Simulation summary

At the PBEsol level, the band of the Si-Cl stretch of Cl bonded to Si (one mode per cell) at the reacting site after the step O-SiMe3* + SiH2Cl2 → O-SiH2Cl* + SiMe3Cl (earlier: SiMe3(NMe2) binds at O-H and loses NMe2 as HNMe2) on α-cristobalite SiO2(101) with 4.9 single silanols per nm² (1.6 nm² cell) (remark: such values missed their lab check in r2SCAN+rVV10; the product may have lower forms) shows a harmonic frequency of 512 cm-1. At the RPBE at r2SCAN's lattice level, C on Al's site next to a vacancy of Al in α-Al2O3 in R-3c (charge +3, C3 symmetry, local vibrational mode: the 2nd highest of 2, mostly of atoms other than the defect's C) (remark: its lab check passed, but had no case like this; the ground state's spin is unsure) shows a harmonic vibrational frequency of 1080 cm-1.